DFT results

Q: What does GGA-PBEsol give for Ni$_4$Au$_3$ (I4/mmm)?
A: The N(E) within ~0.2 eV of E$_F$ is 1.230 states/eV per atom, the spin polarization near the Fermi level is -68.29 %, the VRH shear modulus G is 46.77 GPa, the modulus of elasticity (Hill average) is 129.9 GPa, the stiffness matrix element C11 is 264.2 GPa and the stiffness matrix element C12 is 156.6 GPa.

Task: estimate the HSE result for the (100) surface of SrMgPdSi2 (I-4m2) (6.3 Å film).
Answer: N(E) within ~0.2 eV of E$_F$ 0.315 states/eV per atom

Q: What does rMS-RPBEl give for the (11-20) surface of CaPdCuGa (R3m) (17.1 Å film)?
A: The N(E) within ~0.2 eV of E$_F$ is 0.469 states/eV per atom.

Q: What does HSE give for the (010) surface of RhNiCu2 (C2/m) (7.7 Å film)?
A: The N(E) within ~0.2 eV of E$_F$ is 0.225 states/eV per atom, the spin polarization near the Fermi level is -9.61 % and the maximum site-projected spin moment is 1.344 Bohr magnetons.

Q: What does HSE12s give for Y3PtIn3Sn2 (P-62m)?
A: The N(E) within ~0.2 eV of E$_F$ is 0.496 states/eV per atom.

Q: What does GGA-PBEsol give for V$_9$Mo(100) (C2/m) (12.2 Å thick)?
A: The N(E) within ~0.2 eV of E$_F$ is 1.719 states/eV per atom.

Task: estimate the HSE result for Ta$_2$RuFe$_3$(10$\bar{1}$0) (P6$_3$/mmc) (12.4 Å thick).
Answer: N(E) within ~0.2 eV of E$_F$ 0.562 states/eV per atom, spin polarization near the Fermi level 6.74 % and maximum site-projected spin moment 3.428 Bohr magnetons

Task: estimate the HSE result for Li$_2$Ta$_3$N$_5$(001) (C2/m) (9.6 Å thick).
Answer: N(E) within ~0.2 eV of E$_F$ 0.103 states/eV per atom

Task: estimate the WC result for the (10-10) surface of Au2Cu3InSn6 (P-3m1) (3.7 Å film) (remark: doubtful).
Answer: N(E) within ~0.2 eV of E$_F$ 0.430 states/eV per atom

Q: What does GGA-PBEsol give for the (0001) surface of ScIr2Ga4 (R-3m) (6.9 Å film)?
A: The N(E) within ~0.2 eV of E$_F$ is 0.608 states/eV per atom.

Q: What does HSE give for MgSc$_3$Ni$_2$(110) (P4/mmm) (4.4 Å thick)?
A: The N(E) within ~0.2 eV of E$_F$ is 0.620 states/eV per atom.

Q: What does BEEF-vdW give for Pt$_4$Ni(110) (I4/m) (12.9 Å thick)?
A: The N(E) within ~0.2 eV of E$_F$ is 1.686 states/eV per atom, the spin polarization near the Fermi level is -23.82 % and the maximum site-projected spin moment is 0.784 Bohr magnetons.

Q: What does r²SCAN give for MnFe$_2$PdNi$_2$ (P4/mmm)?
A: The N(E) within ~0.2 eV of E$_F$ is 0.605 states/eV per atom, the spin polarization near the Fermi level is -57.18 % and the maximum site-projected spin moment is 3.708 Bohr magnetons.

Q: What does r²SCAN give for Sc$_2$TiZn$_3$(110) (P4/mmm) (13.7 Å thick)?
A: The N(E) within ~0.2 eV of E$_F$ is 1.028 states/eV per atom.

Task: estimate the HSE result for W$_5$As$_4$(110) (I4/m) (6.8 Å thick).
Answer: N(E) within ~0.2 eV of E$_F$ 0.376 states/eV per atom

Task: estimate the GGA-PBEsol result for NiAs-type titanium monosulfide(11$\bar{2}$0) (11.2 Å thick).
Answer: N(E) within ~0.2 eV of E$_F$ 0.776 states/eV per atom

Task: estimate the SOGGA result for Mg$_8$Ga(001) (I4/mmm) (4.4 Å thick).
Answer: N(E) within ~0.2 eV of E$_F$ 0.736 states/eV per atom

Q: What does GGA-PBEsol give for chromium diboride(11$\bar{2}$0) (R$\bar{3}$m) (5.8 Å thick)?
A: The N(E) within ~0.2 eV of E$_F$ is 0.500 states/eV per atom, the spin polarization near the Fermi level is 26.37 % and the maximum site-projected spin moment is 0.776 Bohr magnetons.

Q: What does mBEEF give for a (0001) film of Nb4W3 (about 13 Å thick ({111} on the underlying cubic axes), with V for the outermost W) (remark: doubtful: the result may owe much to the strain of another method's geometry)?
A: The N(E) within ~0.2 eV of E$_F$ is 0.746 states/eV per atom, the spin polarization near the Fermi level is 2.74 % and the maximum site-projected spin moment is 1.831 Bohr magnetons.

Q: What does MS0 give for a (0001)-oriented slab of Ti$_3$Mo$_2$ (≈9-Å-thick layer, film plane {111} in the underlying cubic frame, outermost Ti exchanged for Nb)?
A: The N(E) within ~0.2 eV of E$_F$ is 1.199 states/eV per atom.

Task: estimate the v2-sregTM result for the (100) surface of BaIn4Bi2 (P42/mnm) (9.1 Å film) (remark: doubtful).
Answer: N(E) within ~0.2 eV of E$_F$ 0.344 states/eV per atom

Q: What does GGA-PBEsol give for CuAl2-type dichromium boride(101) (9.8 Å thick)?
A: The N(E) within ~0.2 eV of E$_F$ is 1.006 states/eV per atom.

Task: estimate the r²SCAN+SOC result for SrMgTiPt$_2$ (I$\bar{4}$m2).
Answer: N(E) within ~0.2 eV of E$_F$ 0.740 states/eV per atom

Q: What does rev-vdW-DF2 give for a nanosheet of Zr$_2$TaTe$_6$ (C2/m) (2-layer-thick film)?
A: The N(E) within ~0.2 eV of E$_F$ is 0.485 states/eV per atom.